Relaxed structures from a DFT study of Mo on Si's site at the 30° Shockley partial in Si (Fd-3m)

They can include metastable forms and reference structures, such as a clean host or a free molecule. Learned potentials proposed many of the starting structures, and made any amorphous part.

The defect in the dipole's cell (MoSi575, charge -2, net moment 0.8 μB), relaxed in r2SCAN:
576
Lattice="20.5541 -18.8822 0.9265 19.5229 18.8822 -0.7957 0 0 15.3992" pbc="T T T"
Si 11.988 9.031 -0.323
Si 27.573 9.809 -0.264
Si 16.498 5.89 -0.157
Si 25.391 6.661 -0.168
Si 25.365 9.011 -0.181
Si 14.221 9.835 -0.223
Si 14.233 12.213 -0.222
Si 16.553 3.533 -0.085
Si 23.233 3.525 -0.06
Si 23.178 5.878 -0.122
Si 18.724 6.669 -0.126
Si 18.702 9.027 -0.148
Si 20.928 9.806 -0.138
Si 20.934 12.163 -0.115
Si 23.155 12.945 -0.135
Si 16.481 12.972 -0.14
Si 16.527 15.334 -0.082
Si 23.189 15.302 -0.073
Si 21.024 2.74 -0.04
Si 18.775 16.113 -0.04
Si 12.384 -0.414 0.147
Si 18.927 -0.397 0.085
Si 14.556 0.388 0.075
Si 21.136 0.386 0.065
Si 19.057 -2.75 0.187
Si 12.427 -2.781 0.272
Si 25.761 -2.744 0.264
Si 28.087 -6.663 0.408
Si 10.289 -6.037 0.439
Si 10.286 -3.728 0.439
Si 30.322 -5.844 0.514
Si 30.328 -3.46 0.453
Si 8.051 -6.738 0.555
Si 5.874 -2.778 0.669
Si 32.584 -2.688 0.799
Si 5.951 -0.397 0.842
Si 3.787 0.406 0.925
Si 39.483 -0.397 1.021
Si 37.268 0.405 1.037
Si 32.769 -0.33 1.185
Si 4.064 2.761 1.157
Si 6.333 3.526 1.242
Si 6.378 5.891 1.319
Si 33.105 3.617 1.429
Si 33.131 5.953 1.482
Si 8.627 6.647 1.518
Si 28.696 6.73 1.634
Si 28.686 9.063 1.648
Si 10.875 9.838 1.58
Si 9.186 -0.625 1.719
Si 10.953 2.692 1.679
Si 30.897 2.889 1.704
Si 13.136 5.879 1.677
Si 15.365 6.676 1.748
Si 15.349 9.041 1.715
Si 13.177 3.516 1.762
Si 26.55 3.539 1.815
Si 19.843 5.882 1.809
Si 26.505 5.893 1.754
Si 22.062 6.662 1.803
Si 22.036 9.016 1.785
Si 17.583 9.817 1.77
Si 24.254 9.795 1.753
Si 24.251 12.145 1.774
Si 17.595 12.178 1.788
Si 19.828 12.956 1.814
Si 17.682 2.746 1.865
Si 24.35 2.744 1.872
Si 19.9 3.527 1.873
Si 19.874 15.314 1.877
Si 22.103 16.104 1.872
Si 15.606 -0.4 2.047
Si 22.268 -0.4 1.995
Si 28.807 -0.376 1.987
Si 11.248 0.366 2.043
Si 17.812 0.393 2.009
Si 24.469 0.39 1.964
Si 17.953 -16.118 2.083
Si 20.182 -15.325 2.07
Si 20.237 -12.967 2.147
Si 20.183 -3.535 2.122
Si 15.732 -2.753 2.136
Si 22.4 -2.753 2.128
Si 15.82 -12.156 2.202
Si 22.467 -12.182 2.167
Si 15.824 -9.807 2.233
Si 22.488 -9.822 2.2
Si 18.04 -9.026 2.196
Si 24.72 -9.042 2.248
Si 18.02 -6.673 2.186
Si 24.71 -6.68 2.229
Si 13.574 -5.904 2.249
Si 20.237 -5.89 2.177
Si 13.533 -3.552 2.199
Si 26.904 -3.527 2.228
Si 26.94 -5.89 2.306
Si 9.169 -2.886 2.33
Si 29.127 -2.704 2.308
Si 30.869 0.619 2.274
Si 29.2 -9.854 2.402
Si 11.387 -9.061 2.355
Si 11.377 -6.723 2.377
Si 31.446 -6.665 2.463
Si 6.942 -5.963 2.5
Si 6.96 -3.623 2.545
Si 33.691 -5.894 2.638
Si 33.733 -3.528 2.697
Si 7.25 0.361 2.696
Si 36.001 -2.766 2.791
Si 2.701 -0.407 2.832
Si 0.507 0.399 2.863
Si 36.266 -0.408 2.989
Si 34.101 0.399 3.035
Si 7.478 2.702 3.151
Si 34.194 2.772 3.296
Si 32.026 6.721 3.428
Si 9.75 3.43 3.536
Si 9.753 5.822 3.475
Si 11.991 9.025 3.529
Si 29.794 3.718 3.598
Si 29.787 6.027 3.565
Si 11.989 6.646 3.576
Si 14.229 9.814 3.634
Si 27.579 9.815 3.599
Si 14.25 12.18 3.645
Si 14.321 2.736 3.73
Si 27.655 2.766 3.744
Si 16.491 5.892 3.694
Si 23.181 5.882 3.731
Si 18.72 6.67 3.725
Si 25.393 6.673 3.685
Si 18.7 9.029 3.702
Si 25.367 9.023 3.672
Si 20.927 9.809 3.712
Si 20.936 12.168 3.733
Si 23.162 12.948 3.714
Si 16.491 12.956 3.72
Si 21.028 2.743 3.811
Si 16.546 3.532 3.769
Si 23.237 3.528 3.793
Si 16.545 15.315 3.787
Si 23.205 15.307 3.774
Si 18.785 16.106 3.82
Si 18.957 -0.394 3.931
Si 25.524 -0.398 3.933
Si 21.16 0.39 3.916
Si 27.697 0.399 3.891
Si 21.274 -16.118 3.984
Si 16.879 -15.312 4.034
Si 23.517 -15.326 4.016
Si 19.061 -2.748 4.037
Si 14.447 0.387 3.955
Si 16.917 -12.956 4.107
Si 23.577 -12.966 4.094
Si 19.138 -12.173 4.083
Si 19.148 -9.816 4.117
Si 21.372 -9.034 4.122
Si 21.354 -6.677 4.11
Si 16.907 -5.891 4.112
Si 23.579 -5.898 4.139
Si 16.854 -3.539 4.061
Si 23.529 -3.542 4.075
Si 12.42 -2.774 4.13
Si 25.748 -2.746 4.117
Si 12.233 -0.429 4.052
Si 25.819 -12.191 4.162
Si 25.845 -9.823 4.186
Si 14.715 -9.028 4.168
Si 14.697 -6.679 4.162
Si 12.509 -9.831 4.25
Si 28.085 -9.04 4.3
Si 28.091 -6.661 4.254
Si 10.244 -5.913 4.298
Si 10.227 -3.552 4.304
Si 30.337 -3.45 4.291
Si 8.044 -6.723 4.415
Si 30.329 -5.84 4.35
Si 5.912 -2.799 4.513
Si 32.627 -2.736 4.625
Si 6.118 -0.434 4.633
Si 3.905 0.388 4.733
Si 30.93 0.614 4.737
Si 32.995 -0.401 4.94
Si 39.509 -0.408 4.917
Si 37.331 0.401 4.955
Si 4.08 2.751 4.998
Si 6.345 3.515 5.076
Si 6.386 5.884 5.161
Si 33.135 3.614 5.252
Si 33.142 5.952 5.324
Si 30.938 2.86 5.424
Si 8.632 6.644 5.362
Si 10.874 9.84 5.426
Si 10.924 2.679 5.546
Si 13.126 5.869 5.532
Si 28.699 6.72 5.527
Si 28.689 9.056 5.518
Si 13.161 3.502 5.618
Si 26.502 5.897 5.61
Si 15.358 6.668 5.606
Si 15.348 9.034 5.578
Si 22.034 9.017 5.636
Si 17.584 9.81 5.626
Si 24.252 9.793 5.608
Si 24.245 12.143 5.631
Si 17.6 12.17 5.648
Si 28.991 -0.352 5.743
Si 17.688 2.749 5.713
Si 24.351 2.744 5.728
Si 19.906 3.53 5.725
Si 26.55 3.545 5.666
Si 19.844 5.885 5.659
Si 22.063 6.664 5.654
Si 19.832 12.954 5.669
Si 19.883 15.312 5.734
Si 22.114 16.105 5.72
Si 17.831 0.395 5.836
Si 17.961 -16.114 5.938
Si 20.186 -15.318 5.925
Si 15.635 -0.4 5.855
Si 22.255 -0.401 5.871
Si 24.453 0.389 5.856
Si 20.24 -12.96 6
Si 15.829 -12.153 6.048
Si 22.469 -12.175 6.019
Si 18.042 -9.025 6.047
Si 18.019 -6.673 6.04
Si 20.235 -5.89 6.03
Si 13.539 -3.556 6.048
Si 20.18 -3.536 5.974
Si 15.737 -2.754 5.979
Si 22.396 -2.754 5.982
Si 11.094 0.348 5.993
Si 15.826 -9.805 6.082
Si 22.49 -9.815 6.05
Si 24.724 -9.035 6.099
Si 24.718 -6.671 6.077
Si 13.579 -5.908 6.092
Si 26.921 -3.511 6.072
Si 29.157 -2.689 6.148
Si 29.201 -9.856 6.25
Si 11.388 -9.065 6.18
Si 11.38 -6.729 6.178
Si 26.952 -5.879 6.152
Si 31.443 -6.661 6.312
Si 9.141 -2.873 6.309
Si 6.933 -5.962 6.363
Si 6.94 -3.624 6.428
Si 33.693 -5.911 6.49
Si 33.741 -3.551 6.552
Si 35.999 -2.769 6.646
Si 7.084 0.39 6.649
Si 2.764 -0.406 6.651
Si 0.569 0.397 6.708
Si 36.224 -0.405 6.862
Si 34.052 0.431 6.885
Si 9.139 -0.619 6.962
Si 7.447 2.72 7.021
Si 34.18 2.785 7.149
Si 9.745 5.829 7.33
Si 32.034 6.717 7.273
Si 9.733 3.441 7.393
Si 29.865 3.537 7.445
Si 29.839 5.897 7.405
Si 11.984 6.651 7.428
Si 11.988 9.031 7.38
Si 16.497 5.893 7.546
Si 25.393 6.659 7.546
Si 25.365 9.011 7.526
Si 14.224 9.825 7.493
Si 27.572 9.814 7.451
Si 14.241 12.197 7.514
Si 14.332 2.736 7.576
Si 27.673 2.762 7.584
Si 16.552 3.536 7.618
Si 23.244 3.529 7.65
Si 23.178 5.881 7.583
Si 18.723 6.671 7.577
Si 18.701 9.028 7.557
Si 20.926 9.807 7.565
Si 20.932 12.164 7.59
Si 23.154 12.946 7.569
Si 16.488 12.961 7.573
Si 16.539 15.32 7.647
Si 23.187 15.303 7.632
Si 27.869 0.424 7.7
Si 21.031 2.742 7.665
Si 18.785 16.109 7.674
Si 21.286 -16.117 7.832
Si 12.381 -0.413 7.847
Si 18.923 -0.396 7.791
Si 25.653 -0.394 7.752
Si 14.553 0.389 7.776
Si 21.131 0.387 7.777
Si 16.875 -15.313 7.886
Si 23.527 -15.327 7.858
Si 23.582 -12.967 7.939
Si 19.138 -12.172 7.934
Si 16.848 -3.537 7.913
Si 23.539 -3.534 7.922
Si 19.056 -2.749 7.889
Si 16.918 -12.957 7.957
Si 25.825 -12.196 8.006
Si 19.151 -9.815 7.967
Si 25.847 -9.827 8.033
Si 14.711 -9.032 8.019
Si 21.374 -9.032 7.973
Si 14.687 -6.683 8.014
Si 21.36 -6.674 7.959
Si 16.899 -5.891 7.964
Si 23.586 -5.893 7.987
Si 12.425 -2.78 7.972
Si 25.765 -2.747 7.963
Si 12.497 -9.819 8.098
Si 28.086 -9.042 8.148
Si 28.092 -6.661 8.103
Si 10.288 -6.034 8.14
Si 10.284 -3.725 8.14
Si 30.331 -3.445 8.147
Si 30.328 -5.836 8.2
Si 8.049 -6.733 8.264
Si 5.872 -2.776 8.373
Si 32.624 -2.755 8.471
Si 5.945 -0.395 8.548
Si 3.779 0.406 8.636
Si 33.024 -0.432 8.779
Si 39.528 -0.404 8.759
Si 37.332 0.398 8.807
Si 4.061 2.761 8.86
Si 6.331 3.527 8.943
Si 6.377 5.892 9.02
Si 33.131 3.593 9.129
Si 33.143 5.936 9.168
Si 8.626 6.648 9.217
Si 28.719 6.692 9.335
Si 28.697 9.038 9.349
Si 10.872 9.845 9.277
Si 9.183 -0.624 9.419
Si 10.951 2.693 9.379
Si 30.954 2.789 9.394
Si 13.134 5.88 9.378
Si 15.348 9.039 9.43
Si 13.175 3.518 9.463
Si 26.595 3.517 9.531
Si 19.843 5.882 9.511
Si 26.522 5.874 9.461
Si 15.363 6.675 9.455
Si 22.062 6.662 9.507
Si 22.036 9.016 9.488
Si 17.582 9.816 9.478
Si 24.254 9.793 9.457
Si 24.252 12.144 9.476
Si 17.594 12.177 9.503
Si 19.827 12.956 9.522
Si 31.06 0.461 9.55
Si 17.683 2.745 9.565
Si 24.38 2.743 9.575
Si 19.902 3.527 9.575
Si 19.874 15.314 9.592
Si 22.103 16.105 9.58
Si 15.603 -0.401 9.747
Si 22.292 -0.399 9.692
Si 28.927 -0.421 9.668
Si 11.246 0.367 9.743
Si 17.808 0.393 9.711
Si 24.503 0.392 9.658
Si 17.96 -16.115 9.789
Si 20.186 -15.322 9.772
Si 20.24 -12.965 9.849
Si 20.189 -3.533 9.822
Si 15.731 -2.754 9.836
Si 22.409 -2.752 9.83
Si 15.828 -12.16 9.899
Si 22.469 -12.182 9.868
Si 15.827 -9.81 9.931
Si 22.488 -9.822 9.9
Si 18.042 -9.026 9.895
Si 24.72 -9.045 9.947
Si 18.022 -6.673 9.886
Si 24.711 -6.684 9.927
Si 13.574 -5.906 9.948
Si 20.24 -5.888 9.877
Si 13.532 -3.554 9.898
Si 26.906 -3.54 9.922
Si 26.94 -5.899 10.003
Si 9.169 -2.884 10.031
Si 29.132 -2.741 10.023
Si 29.198 -9.851 10.103
Si 11.39 -9.065 10.052
Si 11.377 -6.727 10.075
Si 31.439 -6.655 10.166
Si 6.941 -5.96 10.205
Si 6.96 -3.62 10.248
Si 33.677 -5.87 10.358
Si 33.695 -3.496 10.446
Si 7.25 0.363 10.397
Si 35.977 -2.76 10.499
Si 2.703 -0.407 10.554
Si 0.509 0.397 10.602
Si 36.212 -0.401 10.719
Si 34.026 0.394 10.802
Si 7.478 2.704 10.852
Si 34.196 2.766 11.009
Si 32.054 6.716 11.118
Si 9.749 3.433 11.236
Si 9.752 5.824 11.176
Si 11.987 9.032 11.23
Si 29.848 3.652 11.346
Si 29.835 5.973 11.255
Si 11.987 6.652 11.276
Si 14.221 9.829 11.341
Si 27.585 9.803 11.293
Si 14.319 2.735 11.428
Si 16.491 5.888 11.396
Si 23.187 5.878 11.429
Si 18.719 6.668 11.426
Si 25.403 6.66 11.386
Si 18.7 9.027 11.405
Si 25.372 9.013 11.37
Si 20.926 9.808 11.413
Si 14.233 12.202 11.36
Si 20.938 12.166 11.436
Si 23.163 12.948 11.415
Si 16.477 12.97 11.426
Si 21.037 2.741 11.507
Si 27.695 2.74 11.478
Si 16.545 3.529 11.468
Si 23.249 3.524 11.491
Si 16.52 15.332 11.498
Si 23.209 15.306 11.476
Si 18.766 16.11 11.526
Si 18.964 -0.395 11.626
Si 25.591 -0.399 11.614
Si 21.171 0.388 11.609
Si 21.27 -16.118 11.691
Si 16.876 -15.31 11.737
Si 23.513 -15.326 11.719
Si 19.064 -2.749 11.735
Si 27.796 0.323 11.673
Si 14.445 0.386 11.654
Mo 30.185 1.094 11.713
Si 16.919 -12.955 11.809
Si 23.574 -12.967 11.796
Si 19.138 -12.17 11.783
Si 19.151 -9.813 11.817
Si 21.375 -9.031 11.822
Si 21.36 -6.673 11.81
Si 16.909 -5.891 11.812
Si 23.587 -5.894 11.838
Si 16.856 -3.539 11.759
Si 23.545 -3.535 11.775
Si 12.42 -2.776 11.829
Si 25.774 -2.751 11.822
Si 12.231 -0.43 11.751
Si 25.816 -12.193 11.863
Si 12.514 -9.835 11.945
Si 25.842 -9.826 11.887
Si 14.719 -9.029 11.866
Si 14.699 -6.68 11.86
Si 28.079 -9.043 12.002
Si 28.082 -6.667 11.958
Si 10.246 -5.916 11.996
Si 10.227 -3.554 12.003
Si 30.32 -3.47 12.006
Si 8.048 -6.732 12.111
Si 30.313 -5.846 12.055
Si 5.914 -2.796 12.214
Si 32.52 -2.558 12.302
Si 6.126 -0.433 12.336
Si 32.387 -0.106 12.447
Si 3.915 0.388 12.439
Si 39.455 -0.404 12.64
Si 37.253 0.401 12.69
Si 4.081 2.752 12.699
Si 6.345 3.516 12.777
Si 6.386 5.885 12.861
Si 33.138 3.642 12.962
Si 33.149 5.968 13.029
Si 8.631 6.646 13.063
Si 10.872 9.846 13.128
Si 10.925 2.678 13.245
Si 30.995 2.812 13.24
Si 13.125 5.87 13.23
Si 28.714 6.688 13.211
Si 28.697 9.033 13.203
Si 13.161 3.502 13.316
Si 26.513 5.875 13.306
Si 15.358 6.667 13.303
Si 22.064 6.661 13.35
Si 15.347 9.033 13.273
Si 22.036 9.014 13.334
Si 17.581 9.813 13.323
Si 24.254 9.791 13.302
Si 24.249 12.14 13.327
Si 17.597 12.174 13.343
Si 17.688 2.745 13.409
Si 24.359 2.737 13.426
Si 19.905 3.527 13.419
Si 26.564 3.52 13.383
Si 19.845 5.882 13.356
Si 19.83 12.955 13.366
Si 19.88 15.313 13.429
Si 22.112 16.105 13.417
Si 29.093 -0.341 13.539
Si 17.833 0.393 13.53
Si 24.48 0.385 13.539
Si 17.943 -16.115 13.646
Si 20.173 -15.32 13.629
Si 15.636 -0.402 13.552
Si 22.274 -0.402 13.556
Si 20.233 -12.962 13.702
Si 22.464 -12.176 13.721
Si 15.832 -12.144 13.748
Si 18.045 -9.02 13.747
Si 18.022 -6.669 13.739
Si 20.239 -5.888 13.729
Si 13.539 -3.558 13.746
Si 20.185 -3.534 13.672
Si 15.737 -2.755 13.677
Si 22.403 -2.755 13.679
Si 11.097 0.347 13.693
Si 15.831 -9.799 13.783
Si 22.489 -9.816 13.751
Si 24.722 -9.034 13.799
Si 24.721 -6.669 13.779
Si 13.579 -5.911 13.79
Si 26.942 -3.499 13.784
Si 11.391 -9.073 13.875
Si 11.381 -6.735 13.875
Si 26.952 -5.871 13.856
Si 29.176 -2.671 13.871
Si 29.199 -9.853 13.951
Si 31.432 -6.655 14.014
Si 9.144 -2.874 14.008
Si 6.936 -5.964 14.057
Si 6.943 -3.626 14.125
Si 33.658 -5.835 14.178
Si 33.666 -3.443 14.222
Si 35.942 -2.732 14.339
Si 2.76 -0.407 14.347
Si 7.093 0.391 14.348
Si 0.563 0.397 14.399
Si 35.977 -0.356 14.537
Si 33.7 0.46 14.518
Si 9.145 -0.621 14.662
Si 7.451 2.721 14.721
Si 34.14 2.78 14.861
Si 9.747 5.83 15.029
Si 32.028 6.724 14.977
Si 9.736 3.442 15.092
Si 29.847 3.576 15.144
Si 29.827 5.922 15.122
Si 11.985 6.652 15.127
Si 14.333 2.735 15.274
Si 27.671 2.746 15.305
Si 27.835 0.394 15.375
Si 21.283 -16.118 15.53
Si 25.627 -0.393 15.465
Si 16.848 -15.322 15.593
Si 23.525 -15.327 15.558
Si 23.58 -12.967 15.638
Si 19.127 -12.176 15.636
Si 16.848 -3.536 15.611
Si 23.538 -3.536 15.623
Si 16.904 -12.963 15.66
Si 25.823 -12.197 15.706
Si 19.147 -9.818 15.667
Si 25.846 -9.827 15.733
Si 14.711 -9.03 15.718
Si 21.371 -9.034 15.673
Si 14.688 -6.681 15.714
Si 21.358 -6.676 15.659
Si 16.899 -5.89 15.663
Si 23.584 -5.894 15.687
Si 12.496 -9.815 15.8
Si 28.083 -9.042 15.85
